DFT results

BiRhI6 [C2] by r2SCAN+D3(BJ) -> shortest distance from I to its first shell of neighbours 2.692 Å, longest distance from I to its first shell of neighbours 3.052 Å
CaTl2I4 [C2/m, monoclinic] by DFT (PBEsol) -> shortest distance from I to its first shell of neighbours 3.083 Å, longest distance from I to its first shell of neighbours 3.437 Å